Crystal	System	Functional	Remark	Mean cation Bader charge in cation layer 1 (counted from the polarization's positive face) [e]	Mean cation Bader charge in cation layer 2 (counted from the polarization's positive face) [e]	Mean cation Bader charge in cation layer 3 (counted from the polarization's positive face) [e]	Mean cation Bader charge in cation layer 4 (counted from the polarization's positive face) [e]
slab model of the orthorhombic Pca21 HfO2 (111) surface (free-standing, 4 cation layers)	1 O²⁻ relocated to the positive face from the negative face for every 90 Å², 1 by 2 surface cell, polar direction parallel to c	r2SCAN+rVV10	not checked against measurements	2.62	2.66	2.67	2.63